Crystal; Space group; Case; Theory; Result
cubic NiAlAs; No. 216; on the lattice of NiAlP; DFT (PBEsol); "density of states within about 0.2 eV of the Fermi level 0.201 states/eV per atom; mean Fermi velocity 5.761 10⁵ m/s; largest spin moment on one atom 0.000 μB"
orthorhombic LaCu2ZnHg; No. 22; -; DFT (PBEsol); "density 9.354 g/cm³; mean distance to the nearest neighbour 2.631 Å; mean distance from Zn to its 4 nearest neighbours 2.626 Å; mean distance from Hg to its 4 nearest neighbours 2.626 Å"
Sr4N2HBr; R-3m; -; PET-OMAD-S+D3(BJ) (machine-learned potential); formation energy -1.20 eV/atom
tetragonal Al4PAs2Sb; No. 121; +2% uniaxial strain along [100]; HSE06 hybrid DFT; volume 23.8 Å³/atom